DFT results

According to PET-OMAD-S (machine-learned potential), Cu3Ag2 [I4/mmm] has a ΔEf of 0.1 eV atom⁻¹.

At the r²SCAN+rVV10 level, AgRuSrP [P4/nmm] (remark: doubtful: it includes the strain energy of another functional's geometry) shows a ΔEf of -0.7 eV atom⁻¹.

According to DFT-PBEsol, Zn3Hg3Se2S2Te2 [Cm] has a ΔEf of -0.3 eV atom⁻¹.

At the PET-MAD-S 1.6+D3(BJ) (machine-learned potential) level, ZnSr2Sb2 [Cmc21] shows a ΔEf of -1.0 eV atom⁻¹.

According to DFT-HSE06, Co6Ru3In2MgC3 [C2/m] (remark: doubtful: it includes the strain energy of another functional's geometry) has a ΔEf of 0.0 eV atom⁻¹.

According to DFT (LDA), Ni3AgCu2O6 [C2/m] (remark: doubtful: it includes the strain energy of another functional's geometry) has a ΔEf of -1.0 eV atom⁻¹.

According to DFT (LDA), HgCd4O5 [C2/m] (remark: doubtful: it includes the strain energy of another functional's geometry) has a ΔEf of -1.0 eV atom⁻¹.

According to DFT-r2SCAN, Pt3Ir [P4/nmm] (remark: doubtful: it includes the strain energy of another functional's geometry) has a ΔEf of 0.0 eV atom⁻¹.

According to r²SCAN-L, Pt2NiCu3 [C2/m] (remark: doubtful: it includes the strain energy of another functional's geometry) has a ΔEf of -0.1 eV atom⁻¹.

According to N12, Y8IrZn2 [C2/m] (remark: doubtful: it includes the strain energy of another functional's geometry) has a ΔEf of -0.2 eV atom⁻¹.

According to DFT (LDA), Zn3MgSrO5 [Cm] (remark: doubtful: it includes the strain energy of another functional's geometry) has a ΔEf of -2.2 eV atom⁻¹.

At the DFT-r2SCAN level, CuV4Te8 [F-43m] shows a ΔEf of -0.5 eV atom⁻¹.

According to PET-OMAD-S (machine-learned potential), AlIn3P4 [R-3m] has a ΔEf of -0.1 eV atom⁻¹.

According to r²SCAN+rVV10, NiRu4Y5 [P4/mmm] has a ΔEf of -0.3 eV atom⁻¹.

According to DFT-HSE06, CaSrBa2SeS3 [Pm] has a ΔEf of -2.3 eV atom⁻¹.

According to DFT-PBEsol, Zn6HgMgSeSTe6 [Cm] has a ΔEf of -0.5 eV atom⁻¹.

At the DFT-HSE06 level, MgV2Ir3 [P4/mmm] (remark: doubtful: it includes the strain energy of another functional's geometry) shows a ΔEf of -0.6 eV atom⁻¹.

According to DFT-PBEsol, Co2NiSi2 [Pmma] has a ΔEf of -0.6 eV atom⁻¹.

According to PET-OMat-S (machine-learned potential), RuNb5 [P4/mmm] has a ΔEf of -0.1 eV atom⁻¹.

According to DFT-r2SCAN, PtPd3Zr3As4 [Cm] has a ΔEf of -0.9 eV atom⁻¹.

At the DFT-r2SCAN level, LiCaAs [P4/nmm] shows a ΔEf of -1.2 eV atom⁻¹.

According to DFT-r2SCAN, AlInSc [P-6m2] has a ΔEf of -0.4 eV atom⁻¹.

At the DFT-PBEsol level, Sn2SrTe3 [C2/m] (remark: doubtful: it relaxed to a cell whose proportions differ from the given one's by over 8%) shows a ΔEf of -0.7 eV atom⁻¹.

At the PET-OMAD-S (machine-learned potential) level, ZnCPN [Fdd2] shows a ΔEf of 0.3 eV atom⁻¹.

At the DFT-HSE06 level, VMo2 [I4/mmm] (remark: doubtful: it includes the strain energy of another functional's geometry) shows a ΔEf of -0.1 eV atom⁻¹.

According to PET-OMat-S+D3(BJ) (machine-learned potential), GaIn3As4 [P3m1] has a ΔEf of -0.2 eV atom⁻¹.

At the r²SCAN+rVV10 level, PbSr7O8 [Fm-3m] shows a ΔEf of -2.8 eV atom⁻¹.

According to r²SCAN+rVV10, Ti2Ru3Ni2Al3 [C2/m] has a ΔEf of -0.7 eV atom⁻¹.

At the PBEsol+D3(BJ) level, AuAgSrSiTe3Se [P1] (remark: doubtful: it includes the strain energy of another functional's geometry) shows a ΔEf of -0.4 eV atom⁻¹.

According to DFT (LDA), Ca4IrPt [C2/c] (remark: doubtful: it includes the strain energy of another functional's geometry) has a ΔEf of -0.5 eV atom⁻¹.

According to DFT (LDA), GeSi3C [R-3m] (remark: doubtful: it includes the strain energy of another functional's geometry) has a ΔEf of 0.4 eV atom⁻¹.

According to DFT (LDA), Cd2PbRb2Se4 [C2/m] (remark: doubtful: it includes the strain energy of another functional's geometry) has a ΔEf of -0.8 eV atom⁻¹.